Computed values

Li3Cu2Be (P4/mmm) by r2SCAN => density ρ 3.21 g/cc, signed distance to the hull of all other phases (positive above) 49 meV/atom, cohesion energy 2.72 eV per atom, DOS at E_F 0.34 per eV per atom
Re3BeAlSi4 (P1) by r2SCAN => density ρ 10.31 g/cc, cohesion energy 5.81 eV per atom
Y4C7 (P21/c) by r2SCAN => density ρ 4.58 g/cc, signed distance to the hull of all other phases (positive above) -36 meV/atom, cohesion energy 6.79 eV per atom, DOS at E_F 0.00 per eV per atom
Sc2TiSb3 (R-3m) by PBE => density ρ 5.68 g/cc, signed distance to the hull of all other phases (positive above) 22 meV/atom, cohesion energy 4.37 eV per atom, DOS at E_F 0.60 per eV per atom
K2Ru3Ge3 (P-6m2) by r2SCAN+rVV10 => density ρ 5.26 g/cc, signed distance to the hull of all other phases (positive above) 115 meV/atom, cohesion energy 4.36 eV per atom, DOS at E_F 0.46 per eV per atom
CsIn3O5 (P2/m) by r2SCAN => density ρ 6.34 g/cc, cohesion energy 4.16 eV per atom
NaNbTe2 (P6_3/mmc) by r2SCAN+rVV10 => density ρ 6.14 g/cc, signed distance to the hull of all other phases (positive above) 18 meV/atom
Pd2ZrGa (Fm-3m) by r2SCAN => density ρ 9.39 g/cc, signed distance to the hull of all other phases (positive above) 50 meV/atom, DOS at E_F 0.65 per eV per atom